First-principles data

PdLaP in P6<sub>3</sub>/mmc; r2SCAN meta-GGA; spin polarisation of the current, negative for the minority spin: 0.0 %